First-principles data

Calculations on the reaction O-H* + Hf(MeCp)2Me2 → O-Hf(MeCp)2Me* + CH4 (Hf(MeCp)2Me2 = dimethylbis(methylcyclopentadienyl)hafnium) at a full inhibitor layer of acetic acid (bound by AcOH + OH* → C2H3O2* + H2O; 3.4 per nm²), less one molecule per cell, on amorphous SiO2 with 4.1 OH per nm² (1.45 nm² cell, gas at 10 Pa) with transition-state theory on ωB97M-V//r2SCAN+rVV10 (remark: not checked against measurements; an unconfirmed saddle; one patch of a glass that a learned potential made; the separated products may be too high; the slab has a lower form; with estimated vibrations) yield a log10(r_net / s⁻¹) per site at 150 °C, competing reactions neglected of -2.2, a log10(r_net / s⁻¹) per site at 250 °C, competing reactions neglected of -2.4 and a log10(r_net / s⁻¹) per site at 350 °C, competing reactions neglected of -2.5.